DFT results

When TcRhSi₂ (space group P2₁, No. 4) is calculated with r2SCAN, the formation energy is -0.7 eV/atom.

We ran r2SCAN+rVV10 on Hg2TaOF5 (space group P1) and found that its formation energy is -2.5 eV/atom.

When Li₂CuNbSe₄ (space group P4̄2m, No. 111) is calculated with r2SCAN, the formation energy is -1.0 eV/atom.

We ran optB86b-vdW on SrB₂H₆ (space group R3m, No. 160) and found that its formation energy is -0.4 eV/atom.